First-principles data

We ran DFT (PBE) on substitutional Sn on the In site (Sn<sub>In</sub>) in tetragonal Pt<sub>5</sub>InAs in P4/mmm, tetragonal (1 out of 4) and found that its substitution energy E<sub>sub</sub> is 0.35 eV.

When substitutional Au on the Pd site (Au<sub>Pd</sub>) in pyrite-type palladium diselenide (1 out of 8) is calculated with vdW-DF-cx (remark: doubtful: it includes the strain energy of another functional's geometry), the substitution energy E<sub>sub</sub> is 1.06 eV.